Calculated properties

| compound | space group | system | functional | remark | result |
|---|---|---|---|---|---|
| MoP | P-6m2, hexagonal | migration of the chromium interstitial | r²SCAN | not checked against measurements | activation energy for migration in the [001] direction 1.02 eV; migration barrier in all three dimensions 1.82 eV; solution energy at the highest saddle point, relative to bulk Cr 6.04 eV |
| diffusion of the pair of substitutional Cl and a vacancy on Al sites in bulk CsCl-type IrAl | - | - | RPBE | not checked against measurements | migration energy barrier 2.16 eV |
| Ni2Si | Pnma, orthorhombic | migration of the chromium interstitial, axes b < a < c | RPBE on r2SCAN geometries | not checked against measurements | activation energy for migration in the [010] direction 1.11 eV; migration barrier in all three dimensions 1.28 eV; solution energy at the highest saddle point, relative to bulk Cr 4.52 eV |
| TaN | P-62m | Si migration by the interstitial mechanism | r²SCAN | not checked against measurements; a lower path may be missing | activation energy for migration in the [001] direction 3.42 eV; upper-bound activation energy for migration in three dimensions 3.79 eV; diffusion barrier between interstitial sites, excluding paths that rest on a host atom's site 0.99 eV |
| OsAl | Pm-3m, cubic | silicon diffusion via vacancies, starting from Si on Os's site and a vacancy of Os, whose lowest pair has Si moved to Al's site | PBEsol on r2SCAN geometries | not checked against measurements; an upper bound; activation energies built on it missed their lab check | migration barrier in all three dimensions 2.62 eV; peak energy of the highest impurity–vacancy exchange step, measured from the most strongly bound impurity–vacancy pair 1.65 eV |
| VN | P-6m2, hexagonal | lithium diffusion via vacancies, on V's site, paired with a vacancy of V | r²SCAN | not checked against measurements; a structure wasn't relaxed in its final electronic state; activation energies built on it missed their lab check | migration barrier within the (001) plane 2.05 eV; upper-bound activation energy for migration in three dimensions 3.20 eV; peak energy of the highest impurity–vacancy exchange step, measured from the most strongly bound impurity–vacancy pair 0.49 eV |
| RuSi | Pm-3m, cubic | silicon diffusion via vacancies, self-diffusion | optB86b-vdW on r2SCAN geometries | not checked against measurements; activation energies built on it missed their lab check | migration barrier in all three dimensions 1.76 eV |
| diffusion of the pair of substitutional Ag and a vacancy on Ni sites along the Σ3 (111)[1-10] symmetric tilt grain boundary in CsCl-type NiAl | - | - | r²SCAN | not checked against measurements; a lower path may exist | energy barrier to migration along [1-10] 2.86 eV; energy barrier to migration along [11-2] 2.86 eV; minimum migration barrier over directions, relative to the bulk value 0.13 eV; migration barrier in the easiest direction minus the bulk's, plus the segregation energy -0.76 eV |